With GGA-PBEsol, we obtain for a (11-20)-oriented ULi$_2$N$_2$ surface [P-3m1, #164] (slab thickness = 8.6 Å) a density of states N(E) averaged over approximately E$_F$ ± 0.2 eV of 0.798 states/eV per atom, a spin polarization near E$_F$ of 73.57 % and a maximum site-projected spin moment of 1.561 μ_B.
Calculations on the (0001) surface of D019 WIr3 [P63/mmc] (4.4 Å film) with BLYP yield a density of states N(E) averaged over approximately E$_F$ ± 0.2 eV of 1.310 states/eV per atom.